Sb₂Se₂Te in R3m, rhombohedral (applied [112̄0]–[0001] shear of +3.6%) was studied in r²SCAN+D3(BJ), where its calculated energy gap equals 0.51 eV.
Within SevenNet-0 (machine-learned potential), FeNiMn₂O₆ in R3, rhombohedral (remark: not the ground state; without LO-TO splitting) is found to have a highest optical phonon frequency at Γ of 472 cm^-1.
Within r²SCAN+D3(BJ), ZnSn2O3 in P4mm is found to have a calculated energy gap of 1.16 eV.
Within r²SCAN+rVV10, Ga4Se4TeS in C2/m is found to have a D_calc of 5.594 g/cm³, an average nearest-neighbor distance of 2.508 Å, a lattice parameter along the a axis of 18.92 Å, a length of lattice vector b of 3.617 Å, a c-axis length of 6.644 Å and an angle between the a and c axes of the conventional cell of 99.89 deg.